DFT results

1. Hf2N5NbTi2 in Imm2, no. 44, (010)-oriented surface, 4.4 Å slab: PBEsol work function 2.82 eV
2. CoCu in P-6m2, no. 187, (11-20)-oriented surface, 7.4 Å slab: PBE work function 4.44 eV